Calculated properties

We ran PBEsol on r2SCAN+rVV10 geometries on a freestanding (011)-oriented ZrO₂ thin film 8 cation layers thick, cut from the ferroelectric orthorhombic Pca2_1 phase (polar axis c, with 1 × (O added as a peroxide) on each face per 38 Å² cell, faces named by its polarization as cut) (remark: not checked against measurements; the film left that phase as it relaxed, and what it became depends on the search; the bare film is only metastable) and found that its reaction energy per O added to the bare film as a peroxide from O₂ (negative if favourable) is -0.875 eV.
We ran PBEsol on r2SCAN+rVV10 geometries on a freestanding (101)-oriented HfO₂ thin film 8 cation layers thick, cut from the ferroelectric orthorhombic Pca2_1 phase (polar c axis, +1.5% in-plane biaxial strain, 1 OH⁻ on the P+ face and 1 H⁺ on the P− face per 37 Å²) (remark: not checked against measurements; the bare film is only metastable) and found that its H₂O uptake energy of the bare film, normalised to the number of charge pairs placed on its faces (negative if favourable) is -2.821 eV.
When a freestanding (101)-oriented Hf₀.₅Zr₀.₅O₂ thin film 12 cation layers thick, cut from the ferroelectric orthorhombic Pca2_1 phase (P along c, Hf and Zr ordered on alternate planes, F⁻ adsorption on the positive side and F-for-O substitution on the negative side, 1 of each per 37 Å²) is calculated with one-shot HSE06 on r2SCAN+rVV10 orbitals and geometries (remark: not checked against measurements; the bare film is only metastable), the energy of reaction of HF with the clean slab to give surface charges and H₂O, per charge pair (negative if downhill) is -4.278 eV and the ionization energy shift with respect to the bare film (referenced to the bulk band edge, average of both faces) is 0.50 eV.